Calculated properties

At the r2SCAN+rVV10 level, a single Ru adatom on Ru(0001) with Ti in a quarter of its top layer (remark: the added element's arrangement is assumed) shows a d_min(adatom–Ti) at the saddle point of the lowest-energy hopping path of 2.30 Å, an elevation above the unadsorbed surface's outermost atom at the activated state of the easiest hop of 1.73 Å, a Bader charge at the transition state for the most favourable hop of -0.32 e and an adatom spin moment magnitude (Hirshfeld) at the lowest-barrier hopping saddle point of 1.01 Bohr magnetons.

At the DFT-PBEsol level, a single Cu adatom on the Ta(110) surface whose outermost layer is one-quarter Ti (remark: the added element's arrangement is assumed) shows a d_min(adatom–Ti) at the saddle point of the lowest-energy hopping path of 2.44 Å, an elevation above the unadsorbed surface's outermost atom at the activated state of the easiest hop of 1.91 Å, a Bader charge at the transition state for the most favourable hop of -0.45 e and an adatom spin moment magnitude (Hirshfeld) at the lowest-barrier hopping saddle point of 0.00 Bohr magnetons.

At the DFT-PBEsol level, a single oxygen atom on the (0001) face of titanium (remark: the program warned about an electronic state) shows a nearest Ti neighbor distance at the minimum-energy binding site of 1.91 Å, a h_ad at the global-minimum site (zero at the clean surface's outermost atom) of 1.10 Å, an abs(m_s) of the adatom from Hirshfeld partitioning, lowest-energy adsorption site of 0.00 Bohr magnetons and a relative energy of the hcp site with respect to the fcc site of 0.382 eV.